Simulation summary

trigonal WNb₂ in P-3m1, trigonal, neutral tungsten vacancy, under +1% of biaxial strain in the (0001) plane ({111} on the underlying cubic axes), 27-atom cell, W-rich by r2SCAN (remark: doubtful: it includes the strain energy of another functional's geometry) -> formation energy 4.03 eV
orthorhombic NiAuSn₈(010) slab in C222, orthorhombic, 22.8 Å film by r2SCAN -> work function 4.13 eV
orthorhombic platinum silicide in Pnma, orthorhombic by r2SCAN -> density of states within about 0.4 eV of the Fermi level 0.216 states/eV per atom
PdPtTe2 in P-3m1, neutral N interstitial, 36-atom cell by PBE -> density of states within about 0.4 eV of the Fermi level 0.515 states/eV per atom
rhombohedral PbCdS₂(11-20) slab in R-3m, rhombohedral, 4.0 Å film by HSE06@PBE -> electron affinity 2.88 eV
rhombohedral BiSbSe₃ in R3m, rhombohedral, ultrathin sheet, 3 layers by HSEsol (remark: doubtful) -> electron affinity 5.07 eV
rhombohedral bismuth ferrite, neutral oxygen vacancy, 40-atom cell by HSE06 -> computed widest gap near the Fermi level 1.695 eV, computed gap between filled and empty levels 1.695 eV, net spin moment of the cell 0.000 μB, largest spin moment on one atom 3.928 μB
orthorhombic TiV₂WO₁₀ in Pmn2₁, orthorhombic by PBE -> formation energy -2.34 eV/atom
Hf2TaNbC4 in C2/m by PBE (remark: doubtful: it relaxed to a cell whose proportions differ from the given one's by over 8%) -> density of states within about 0.4 eV of the Fermi level 0.295 states/eV per atom
hexagonal dihafnium sulfide (Hf₂S) in P6₃/mmc, hexagonal, oxygen incorporated on the sulfur sublattice, 1 in 8 by PBE -> substitution energy -0.98 eV
monoclinic Ga₂Al₂As₃Bi in Pm, monoclinic by PBE -> computed gap between filled and empty levels 0.000 eV
GeSiO4 in Cmmm, (010) surface, 12.3 Å film by r2SCAN (remark: doubtful: it includes the strain energy of another functional's geometry) -> surface energy 1.27 J/m2
monoclinic ordered Ge₀.₄Si₀.₆(110) slab in C2/m, monoclinic, 7.7 Å film, hydrogen-capped by SevenNet-0 (machine-learned potential) -> surface energy relative to the bulk and H2 molecules 0.143 J/m²
molybdenite (molybdenum disulfide) in P6₃/mmc, hexagonal, iron incorporated on the molybdenum sublattice, 1 in 8 by PET-OMat-S+D3(BJ) (machine-learned potential) -> substitution energy 2.40 eV
hcp yttrium(0001) slab, 8.4 Å film by PBEsol -> surface energy 1.09 J/m2
trigonal InGa₄AlN₆ in P3, trigonal by PBEsol -> energy of mixing from Ga5AlN6 and In5AlN6 in the P31m structure 7.308 meV/atom, hole mass (harmonic mean over directions) 0.428 m_e
orthorhombic HfSnO₄(010) slab in Pnc2, orthorhombic, 9.8 Å film by r2SCAN -> surface energy 2.16 J/m2
tetragonal CdIn(110) slab in P4/nmm, tetragonal, 4.5 Å film by LDA (VWN) (remark: doubtful: the k-mesh, or the interpolation on it, may be too coarse) -> density of states within about 0.2 eV of the Fermi level 0.696 states/eV per atom
RuIr in P-6m2, neutral Ir-on-Ru antisite, 36-atom cell, Ru-rich by LDA -> formation energy 0.14 eV
rhombohedral Co₂Cr₃FeO₈ in R-3m, rhombohedral by PBE (remark: not the ground state) -> magnetic moment 1.14 μB/atom
trigonal Ag₅In₃ in P-3m1, trigonal by LDA -> density of states within about 0.2 eV of the Fermi level 0.351 states/eV per atom
rhombohedral PbCdTe₂(11-20) slab in R-3m, rhombohedral, 8.8 Å film by PBEsol -> surface energy 0.29 J/m2
monoclinic GaBAl₂N₄ in Pm, monoclinic by GW (G0W0 from PBE) -> computed band gap 5.25 eV
rhombohedral Si₃C(11-20) slab in R3m, rhombohedral, 3.4 Å film by PBE -> ionization potential 5.01 eV